Relaxed structures from a DFT study of the reaction O-TaCl4* + H2O → O-TaCl3(OH)* + HCl (co-reactant's ligand exchange; following O-H* + TaCl5 → O-TaCl4* + HCl; the grafted Ta is bonded to two O of the surface; one surface proton has also moved) on hydroxylated hexagonal La2O3(0001), with 10.0 OH per nm²

They can include metastable forms and reference structures, such as a clean host or a free molecule. Learned potentials proposed many of the starting structures, and made any amorphous part.

A slab (Cl3H12La36O61Ta), relaxed in r2SCAN+rVV10 with the first 45 atoms held:
113
Lattice="11.7859 0 0 -5.893 10.2069 0 0 0 27.5" pbc="T T F"
O 1.963 1.134 6
O 5.892 1.134 6
O 9.82 1.134 6
O -0.001 4.536 6
O 3.927 4.536 6
O 7.856 4.536 6
O -1.966 7.938 6
O 1.963 7.938 6
O 5.892 7.938 6
La -0.001 2.267 6.603
La 3.928 2.267 6.603
La 7.856 2.267 6.603
La -1.965 5.67 6.603
La 1.963 5.67 6.603
La 5.892 5.67 6.603
La -3.93 9.072 6.603
La -0.001 9.072 6.603
La 3.928 9.072 6.603
O 3.926 0 8.106
O 7.855 0 8.106
O 11.784 0 8.106
O 1.962 3.402 8.106
O 5.891 3.402 8.106
O 9.82 3.402 8.106
O -0.002 6.805 8.106
O 3.926 6.805 8.106
O 7.855 6.805 8.106
La 1.96 1.131 9.585
La 5.888 1.131 9.585
La 9.817 1.131 9.585
La -0.005 4.533 9.585
La 3.924 4.533 9.585
La 7.853 4.533 9.585
La -1.969 7.936 9.585
La 1.96 7.936 9.585
La 5.888 7.936 9.585
O -0.004 2.265 10.241
O 3.924 2.265 10.241
O 7.853 2.265 10.241
O -1.968 5.668 10.241
O 1.96 5.668 10.241
O 5.889 5.668 10.241
O -3.933 9.07 10.241
O -0.004 9.07 10.241
O 3.924 9.07 10.241
O 5.872 1.045 12.008
O 1.883 1.164 12.048
O 5.906 7.956 11.957
O 9.877 1.17 12.051
O 7.791 4.547 12.074
O 3.986 4.573 12.111
O -1.892 7.869 12.137
O 1.934 7.914 12.139
O -0.021 4.565 12.218
La 3.899 2.22 12.676
La 7.836 2.195 12.697
La 2.03 5.647 12.733
La 5.9 5.795 12.708
La -3.94 9.069 12.72
La 0.002 9.085 12.698
La -0.015 2.27 12.766
La -2.079 5.616 12.784
La 3.984 9.093 12.758
O 5.787 2.714 14.3
O 2.489 3.223 14.323
O -3.949 7.192 14.297
O 4.1 7.168 14.252
O 6.036 9.882 14.257
O 8.184 0.145 14.417
O 3.674 0.199 14.362
O 9.104 3.197 14.369
H 5.929 3.632 14.655
O 5.965 5.171 15.134
O 1.696 5.883 15.09
O -0.028 8.768 15.089
O -1.636 5.722 15.178
O -0.084 2.425 15.285
La 1.862 1.188 15.578
La 3.76 4.699 15.69
La 5.945 7.779 15.738
La 9.694 1.391 15.834
La 5.715 0.816 15.856
La -2.043 7.866 15.931
La 2.077 8.039 15.915
La 8.072 4.595 15.951
La 0.1 4.613 16.258
O -4.035 9.261 16.725
O 7.465 2.292 16.758
O 4.286 9.428 16.788
O 3.812 2.052 16.99
O 3.933 6.737 17.105
O 7.902 6.573 17.283
O 0.021 6.862 17.264
O -1.864 3.555 17.381
O 2.236 4.199 17.604
O 1.257 9.689 17.563
H 7.324 2.39 17.707
H 4.179 9.056 17.67
H -4.04 9.334 17.685
O -1.241 9.411 17.792
H -0.239 9.359 17.939
H 3.988 6.385 18
H 7.813 6.657 18.236
H 0.05 7.099 18.195
H -1.901 3.435 18.335
H 1.702 10.132 18.289
Cl 1.061 1.586 18.55
Cl 5.294 4.182 18.456
H -1.572 10.003 18.509
Ta 3.129 2.928 18.567
Cl 4.195 1.112 19.999
O 2.838 3.733 20.292
H 3.219 3.462 21.129

A slab (Cl4H13La36O61Ta), relaxed in r2SCAN+rVV10 with the first 45 atoms held:
115
Lattice="11.7859 0 0 -5.893 10.2069 0 0 0 27.5" pbc="T T F"
O 1.963 1.134 6
O 5.891 1.134 6
O 9.82 1.134 6
O -0.001 4.536 6
O 3.927 4.536 6
O 7.856 4.536 6
O -1.966 7.938 6
O 1.963 7.938 6
O 5.891 7.938 6
La -0.001 2.267 6.603
La 3.928 2.267 6.603
La 7.856 2.267 6.603
La -1.965 5.67 6.603
La 1.963 5.67 6.603
La 5.892 5.67 6.603
La -3.93 9.072 6.603
La -0.001 9.072 6.603
La 3.928 9.072 6.603
O 3.926 0 8.106
O 7.855 0 8.106
O 11.784 0 8.106
O 1.962 3.402 8.106
O 5.891 3.402 8.106
O 9.82 3.402 8.106
O -0.002 6.805 8.106
O 3.926 6.805 8.106
O 7.855 6.805 8.106
La 1.96 1.131 9.585
La 5.888 1.131 9.585
La 9.817 1.131 9.585
La -0.005 4.533 9.585
La 3.924 4.533 9.585
La 7.853 4.533 9.585
La -1.969 7.936 9.585
La 1.96 7.936 9.585
La 5.888 7.936 9.585
O -0.004 2.265 10.241
O 3.924 2.265 10.241
O 7.853 2.265 10.241
O -1.968 5.668 10.241
O 1.96 5.668 10.241
O 5.889 5.668 10.241
O -3.933 9.07 10.241
O -0.004 9.07 10.241
O 3.924 9.07 10.241
O 5.876 1.044 12.004
O 1.879 1.168 12.048
O 5.9 7.956 11.964
O 9.883 1.163 12.055
O 3.977 4.584 12.115
O 7.798 4.561 12.074
O -1.898 7.862 12.134
O 1.941 7.91 12.138
O -0.019 4.562 12.203
La 3.904 2.218 12.668
La 7.841 2.204 12.689
La 2.016 5.644 12.744
La 5.901 5.79 12.707
La -3.937 9.074 12.719
La -0.001 9.078 12.678
La -0.017 2.274 12.781
La -2.067 5.608 12.805
La 3.985 9.093 12.753
O 6.031 9.92 14.248
O 5.806 2.747 14.263
O 2.529 3.195 14.322
O 9.144 3.212 14.331
O -3.943 7.197 14.3
O 4.08 7.167 14.266
O 3.681 0.186 14.35
O 8.117 0.196 14.417
H 5.936 3.653 14.652
O -0.014 8.728 15.048
O 5.969 5.192 15.143
O 1.682 5.843 15.124
O -1.629 5.723 15.229
O -0.051 2.461 15.337
La 1.867 1.202 15.575
La 3.752 4.72 15.665
La 5.948 7.774 15.742
La 5.796 0.791 15.761
La 9.71 1.412 15.818
La 8.087 4.603 15.94
La -2.037 7.884 15.921
La 2.077 8.019 15.911
La 0.083 4.636 16.434
O 7.439 2.305 16.702
O -4.036 9.258 16.703
O 4.292 9.432 16.756
O 3.908 2.037 16.989
O 3.927 6.736 17.121
O 0.062 6.961 17.246
O 7.911 6.575 17.288
O -1.949 3.477 17.357
O 1.282 9.71 17.535
O 2.311 4.091 17.568
H 4.171 9.083 17.645
H 7.407 2.379 17.663
H -4.044 9.344 17.662
O -1.221 9.458 17.771
H -0.218 9.403 17.909
H 3.977 6.39 18.02
H 7.795 6.656 18.238
H 0.114 7.161 18.185
H -1.711 3.462 18.291
H 1.715 10.164 18.262
Ta 3.277 2.866 18.533
Cl 5.325 4.212 18.514
H -1.538 10.06 18.481
Cl 1.229 1.493 18.6
O -0.125 4.61 19.202
H 0.716 4.395 19.659
H -0.559 5.251 19.772
Cl 4.318 1.2 20.034
Cl 2.61 4.031 20.6

A slab (Cl4H13La36O61Ta), relaxed in r2SCAN+rVV10 with the first 45 atoms held:
115
Lattice="11.7859 0 0 -5.893 10.2069 0 0 0 27.5" pbc="T T F"
O 1.963 1.134 6
O 5.891 1.134 6
O 9.82 1.134 6
O -0.001 4.536 6
O 3.927 4.536 6
O 7.856 4.536 6
O -1.966 7.938 6
O 1.963 7.938 6
O 5.891 7.938 6
La -0.001 2.267 6.603
La 3.928 2.267 6.603
La 7.856 2.267 6.603
La -1.965 5.67 6.603
La 1.963 5.67 6.603
La 5.892 5.67 6.603
La -3.93 9.072 6.603
La -0.001 9.072 6.603
La 3.928 9.072 6.603
O 3.926 0 8.106
O 7.855 0 8.106
O 11.784 0 8.106
O 1.962 3.402 8.106
O 5.891 3.402 8.106
O 9.82 3.402 8.106
O -0.002 6.805 8.106
O 3.926 6.805 8.106
O 7.855 6.805 8.106
La 1.96 1.131 9.585
La 5.888 1.131 9.585
La 9.817 1.131 9.585
La -0.005 4.533 9.585
La 3.924 4.533 9.585
La 7.853 4.533 9.585
La -1.969 7.936 9.585
La 1.96 7.936 9.585
La 5.888 7.936 9.585
O -0.004 2.265 10.241
O 3.924 2.265 10.241
O 7.853 2.265 10.241
O -1.968 5.668 10.241
O 1.96 5.668 10.241
O 5.889 5.668 10.241
O -3.933 9.07 10.241
O -0.004 9.07 10.241
O 3.924 9.07 10.241
O 5.875 1.041 12.007
O 1.876 1.167 12.045
O 5.9 7.96 11.964
O 9.886 1.161 12.054
O 3.974 4.585 12.12
O 7.799 4.561 12.078
O -1.896 7.864 12.131
O 1.941 7.911 12.133
O -0.018 4.558 12.202
La 3.899 2.216 12.669
La 7.844 2.201 12.687
La 2.011 5.647 12.739
La 5.901 5.794 12.7
La -3.936 9.077 12.724
La 0 9.077 12.679
La -0.017 2.272 12.792
La -2.062 5.612 12.797
La 3.984 9.093 12.755
O 5.803 2.746 14.257
O 2.512 3.189 14.319
O 9.16 3.201 14.325
O -3.937 7.194 14.303
O 4.077 7.174 14.271
O 6.044 9.912 14.257
O 3.677 0.19 14.356
O 8.122 0.192 14.418
H 5.93 3.652 14.644
O 5.965 5.2 15.119
O 1.68 5.853 15.119
O -0.013 8.723 15.053
O -1.622 5.726 15.216
O -0.058 2.444 15.366
La 1.872 1.207 15.6
La 3.751 4.736 15.638
La 5.952 7.781 15.743
La 5.793 0.787 15.758
La 9.695 1.41 15.836
La 8.082 4.614 15.897
La -2.032 7.877 15.93
La 2.077 8.02 15.926
La 0.087 4.632 16.43
O 7.436 2.316 16.687
O -4.033 9.262 16.723
O 4.3 9.433 16.766
O 3.938 2.005 16.999
O 3.93 6.731 17.119
O 7.915 6.566 17.277
O 0.076 6.944 17.269
O -1.945 3.489 17.351
O 2.347 4.062 17.531
O 1.292 9.731 17.531
H 7.327 2.406 17.641
H 4.176 9.084 17.655
H -4.035 9.311 17.685
O -1.211 9.44 17.788
H -0.208 9.391 17.917
H 3.981 6.391 18.02
H 7.829 6.617 18.233
H 0.032 7.128 18.212
H -2.034 3.599 18.302
H 1.709 10.174 18.273
Cl 5.401 4.209 18.427
Ta 3.344 2.889 18.529
H -1.524 10.048 18.493
Cl 1.267 1.515 18.672
O -0.04 4.494 19.152
H 0.041 3.539 19.299
H 0.764 4.813 19.597
Cl 4.358 1.224 20.039
Cl 2.78 4.157 20.548

A slab (Cl4H13La36O61Ta), relaxed in r2SCAN+rVV10 with the first 45 atoms held:
115
Lattice="11.7859 0 0 -5.893 10.2069 0 0 0 27.5" pbc="T T F"
O 1.963 1.134 6
O 5.891 1.134 6
O 9.82 1.134 6
O -0.001 4.536 6
O 3.927 4.536 6
O 7.856 4.536 6
O -1.966 7.938 6
O 1.963 7.938 6
O 5.891 7.938 6
La -0.001 2.267 6.603
La 3.928 2.267 6.603
La 7.856 2.267 6.603
La -1.965 5.67 6.603
La 1.963 5.67 6.603
La 5.892 5.67 6.603
La -3.93 9.072 6.603
La -0.001 9.072 6.603
La 3.928 9.072 6.603
O 3.926 0 8.106
O 7.855 0 8.106
O 11.784 0 8.106
O 1.962 3.402 8.106
O 5.891 3.402 8.106
O 9.82 3.402 8.106
O -0.002 6.805 8.106
O 3.926 6.805 8.106
O 7.855 6.805 8.106
La 1.96 1.131 9.585
La 5.888 1.131 9.585
La 9.817 1.131 9.585
La -0.005 4.533 9.585
La 3.924 4.533 9.585
La 7.853 4.533 9.585
La -1.969 7.936 9.585
La 1.96 7.936 9.585
La 5.888 7.936 9.585
O -0.004 2.265 10.241
O 3.924 2.265 10.241
O 7.853 2.265 10.241
O -1.968 5.668 10.241
O 1.96 5.668 10.241
O 5.889 5.668 10.241
O -3.933 9.07 10.241
O -0.004 9.07 10.241
O 3.924 9.07 10.241
O 5.866 1.042 12.011
O 5.905 7.959 11.954
O 1.879 1.153 12.051
O 9.873 1.161 12.064
O 3.976 4.572 12.115
O 7.792 4.557 12.066
O -1.886 7.87 12.127
O 1.944 7.926 12.128
O -0.014 4.572 12.221
La 3.891 2.217 12.669
La 7.831 2.207 12.697
La 2.035 5.664 12.744
La 5.894 5.793 12.708
La -3.928 9.056 12.715
La 0.006 9.08 12.699
La -0.018 2.278 12.762
La -2.077 5.618 12.788
La 3.991 9.081 12.759
O 4.118 7.151 14.212
O 5.762 2.748 14.279
O 2.462 3.198 14.322
O -3.922 7.176 14.301
O 6.063 9.856 14.263
O 3.699 0.183 14.362
O 9.111 3.227 14.357
O 8.073 0.263 14.451
H 5.949 3.656 14.647
O 5.988 5.174 15.135
O 1.728 5.865 15.112
O 0.012 8.724 15.094
O -1.596 5.735 15.176
O -0.109 2.4 15.261
La 1.838 1.157 15.546
La 3.784 4.663 15.672
La 5.953 7.774 15.736
La 5.795 0.8 15.771
La 9.657 1.419 15.849
La 8.099 4.638 15.938
La -2.014 7.873 15.956
La 2.059 7.971 16.058
La 0.115 4.585 16.248
O 7.425 2.356 16.749
O -4.034 9.271 16.748
O 4.258 9.428 16.777
O 3.785 2.131 16.989
O 4.042 6.679 17.026
O 7.915 6.588 17.298
O -0.007 6.852 17.262
O -1.869 3.556 17.368
O 2.269 4.265 17.602
O 1.26 9.761 17.566
H 7.255 2.46 17.693
H 4.216 9.154 17.7
H -4.039 9.327 17.71
O -1.241 9.516 17.759
H 3.92 6.547 17.974
H -0.251 9.452 17.951
H 0.249 6.993 18.181
H -1.892 3.449 18.323
H 7.835 6.677 18.251
H 1.712 10.194 18.294
Cl 0.972 1.713 18.446
Ta 3.129 2.946 18.538
H -1.62 10.079 18.473
Cl 5.274 4.122 18.608
O 2.15 6.991 19.224
H 2.213 6.056 19.505
Cl 3.886 1.118 20.026
H 2.15 7.476 20.055
Cl 2.531 4.116 20.611

A slab (Cl4H13La36O61Ta), relaxed in r2SCAN+rVV10 with the first 45 atoms held:
115
Lattice="11.7859 0 0 -5.893 10.2069 0 0 0 27.5" pbc="T T F"
O 1.963 1.134 6
O 5.892 1.134 6
O 9.82 1.134 6
O -0.001 4.536 6
O 3.927 4.536 6
O 7.856 4.536 6
O -1.966 7.938 6
O 1.963 7.938 6
O 5.892 7.938 6
La -0.001 2.267 6.603
La 3.928 2.267 6.603
La 7.856 2.267 6.603
La -1.965 5.67 6.603
La 1.963 5.67 6.603
La 5.892 5.67 6.603
La -3.93 9.072 6.603
La -0.001 9.072 6.603
La 3.928 9.072 6.603
O 3.926 0 8.106
O 7.855 0 8.106
O 11.784 0 8.106
O 1.962 3.402 8.106
O 5.891 3.402 8.106
O 9.82 3.402 8.106
O -0.002 6.805 8.106
O 3.926 6.805 8.106
O 7.855 6.805 8.106
La 1.96 1.131 9.585
La 5.888 1.131 9.585
La 9.817 1.131 9.585
La -0.005 4.533 9.585
La 3.924 4.533 9.585
La 7.853 4.533 9.585
La -1.969 7.936 9.585
La 1.96 7.936 9.585
La 5.888 7.936 9.585
O -0.004 2.265 10.241
O 3.924 2.265 10.241
O 7.853 2.265 10.241
O -1.968 5.668 10.241
O 1.96 5.668 10.241
O 5.889 5.668 10.241
O -3.933 9.07 10.241
O -0.004 9.07 10.241
O 3.924 9.07 10.241
O 5.876 1.043 12.003
O 1.878 1.168 12.048
O 5.9 7.957 11.964
O 9.883 1.163 12.054
O 3.978 4.583 12.114
O 7.798 4.561 12.073
O -1.898 7.862 12.136
O 1.941 7.909 12.138
O -0.019 4.563 12.202
La 3.904 2.218 12.668
La 7.841 2.203 12.688
La 2.017 5.643 12.743
La 5.901 5.79 12.707
La -3.937 9.074 12.719
La 0 9.078 12.678
La -0.017 2.275 12.78
La -2.067 5.607 12.805
La 3.984 9.094 12.754
O 5.807 2.741 14.264
O 2.531 3.197 14.321
O 9.143 3.211 14.33
O -3.946 7.2 14.3
O 4.079 7.165 14.266
O 6.028 9.921 14.251
O 3.679 0.188 14.351
O 8.127 0.186 14.414
H 5.936 3.647 14.652
O -0.017 8.733 15.049
O 5.97 5.191 15.142
O 1.679 5.846 15.122
O -1.632 5.723 15.231
O -0.05 2.466 15.335
La 1.866 1.204 15.574
La 3.751 4.724 15.663
La 5.948 7.776 15.743
La 5.789 0.79 15.766
La 9.715 1.409 15.815
La 8.085 4.6 15.941
La -2.039 7.884 15.922
La 2.076 8.022 15.907
La 0.082 4.637 16.436
O 7.443 2.296 16.7
O -4.037 9.26 16.704
O 4.287 9.431 16.758
O 3.905 2.03 16.99
O 3.927 6.737 17.12
O 0.057 6.962 17.25
O 7.909 6.574 17.286
O -1.951 3.474 17.355
O 1.275 9.703 17.542
O 2.312 4.091 17.563
H 4.165 9.078 17.646
H 7.42 2.37 17.661
H -4.046 9.348 17.664
O -1.223 9.456 17.775
H -0.217 9.408 17.913
H 3.975 6.391 18.019
H 7.795 6.654 18.237
H 0.113 7.204 18.178
H -1.716 3.466 18.291
H 1.715 10.157 18.265
Ta 3.274 2.867 18.532
Cl 5.324 4.208 18.511
H -1.545 10.056 18.483
Cl 1.22 1.498 18.597
O -0.136 4.599 19.2
H 0.703 4.383 19.66
H -0.532 5.299 19.727
Cl 4.304 1.196 20.036
Cl 2.606 4.035 20.595

A slab (Cl3H12La36O61Ta), relaxed in r2SCAN+rVV10 with the first 45 atoms held:
113
Lattice="11.7859 0 0 -5.893 10.2069 0 0 0 27.5" pbc="T T F"
O 1.963 1.134 6
O 5.892 1.134 6
O 9.82 1.134 6
O -0.001 4.536 6
O 3.927 4.536 6
O 7.856 4.536 6
O -1.966 7.938 6
O 1.963 7.938 6
O 5.892 7.938 6
La -0.001 2.267 6.603
La 3.928 2.267 6.603
La 7.856 2.267 6.603
La -1.965 5.67 6.603
La 1.963 5.67 6.603
La 5.892 5.67 6.603
La -3.93 9.072 6.603
La -0.001 9.072 6.603
La 3.928 9.072 6.603
O 3.926 0 8.106
O 7.855 0 8.106
O 11.784 0 8.106
O 1.962 3.402 8.106
O 5.891 3.402 8.106
O 9.82 3.402 8.106
O -0.002 6.805 8.106
O 3.926 6.805 8.106
O 7.855 6.805 8.106
La 1.96 1.131 9.585
La 5.888 1.131 9.585
La 9.817 1.131 9.585
La -0.005 4.533 9.585
La 3.924 4.533 9.585
La 7.853 4.533 9.585
La -1.969 7.936 9.585
La 1.96 7.936 9.585
La 5.888 7.936 9.585
O -0.004 2.265 10.241
O 3.924 2.265 10.241
O 7.853 2.265 10.241
O -1.968 5.668 10.241
O 1.96 5.668 10.241
O 5.889 5.668 10.241
O -3.933 9.07 10.241
O -0.004 9.07 10.241
O 3.924 9.07 10.241
O 5.873 1.043 12.007
O 5.902 7.952 11.961
O 1.882 1.156 12.053
O 9.876 1.166 12.054
O 3.982 4.58 12.108
O 7.792 4.559 12.073
O -1.894 7.865 12.128
O 1.939 7.917 12.143
O -0.018 4.573 12.205
La 3.9 2.222 12.669
La 7.835 2.204 12.692
La 2.027 5.645 12.745
La 5.898 5.789 12.715
La -3.933 9.057 12.715
La -0.003 9.081 12.691
La -0.017 2.282 12.754
La -2.073 5.616 12.798
La 3.987 9.092 12.757
O 3.699 0.185 14.342
O 5.788 2.74 14.273
O 2.48 3.223 14.301
O -3.939 7.173 14.305
O 4.094 7.192 14.267
O 6.054 9.884 14.256
O 8.13 0.205 14.433
O 9.107 3.222 14.352
H 5.932 3.645 14.659
O 1.706 5.865 15.114
O -0.006 8.734 15.081
O 5.956 5.182 15.159
O -1.608 5.736 15.201
O -0.099 2.445 15.253
La 1.837 1.17 15.517
La 3.752 4.673 15.71
La 5.95 7.771 15.748
La 5.774 0.798 15.791
La 9.689 1.42 15.832
La 8.089 4.629 15.933
La 2.089 8.02 15.937
La -2.016 7.88 15.967
La 0.12 4.6 16.311
O 7.452 2.326 16.737
O -4.026 9.274 16.719
O 4.276 9.43 16.759
O 3.823 2.114 16.901
O 3.963 6.719 17.123
O 7.904 6.583 17.3
O 0.028 6.882 17.296
O -1.885 3.566 17.378
O 1.283 9.72 17.547
O 2.264 4.191 17.631
H 7.303 2.436 17.684
H 4.196 9.101 17.661
H -4.033 9.387 17.676
O -1.249 9.525 17.793
H 3.987 6.37 18.021
H -0.268 9.454 17.981
H 0.081 7.118 18.227
H 1.78 10.185 18.224
H -1.893 3.418 18.328
H 7.816 6.668 18.253
Cl 0.934 1.675 18.387
Ta 3.174 2.836 18.514
H -1.639 10.166 18.471
Cl 5.295 4.083 18.581
O 3.76 1.1 19.392
H 3.533 0.947 20.313
Cl 2.743 3.621 20.744
